DFT results

r2SCAN+rVV10 run on LiTlUTe3 (space group Cmcm) finished: c-axis electron effective mass = 3.2 m0, me*[100] = 5.9 m0, electron mass parallel to the b-axis = 10 m0
r2SCAN+rVV10 run on C6H28As4N2O20Zn4 (space group P-1) finished: electron effective mass at 11° from the a axis = 0.43 m0, effective mass of electrons at an angle of 4° to the crystallographic b axis = 0.51 m0, effective electron mass along c* = 3.5 m0